NH3 adsorbed on bare Cu(111), coverage 1.14 per nm², intact by rev-vdW-DF2 → shortest bond from adsorbate N to surface Cu 2.10 angstrom